HSE06 ΔSCF run on bilayer of a-ZrO₂ on top of a-Al₂O₃, O atom (bonded to 2 Zr at 1.97 to 2.00 Å with an angle of 142°; 5.4 Å from the defect's centre; 5.1 Å into the amorphous ZrO2 from the other interface) at an O vacancy (charge 0; 1.8 Å into the amorphous ZrO2 from the interface) in a stack (remark: atoms' shifts narrowly missed their lab check; one small model of the interface) finished: O 1s BE shift vs. the same atom without the defect = -0.06 eV
LAK on r²SCAN geometries run on a-InGaZnO (In:Ga:Zn = 2:3:1), In atom (bonded to 6 O at 2.07 to 2.27 Å), defect-free, quenched sample 3 (remark: such values missed their lab check, which had only other elements; a learned potential made the glass) finished: C_Q(¹¹⁵In) = -77 MHz